1. α-cristobalite SiO2(101) with 4.9 single silanols per nm², band of the Si-O stretch of OH bonded to Si (one mode per cell) at the reacting site after the step O-H* + GaMe3 → O-GaMe2* + CH4, 1.6 nm² cell: DFT (PBEsol) (remark: not checked against measurements; the product may have lower forms; rough, from few k-points) integrated IR absorption intensity per cell, summed over both in-plane polarisations 240 km/mol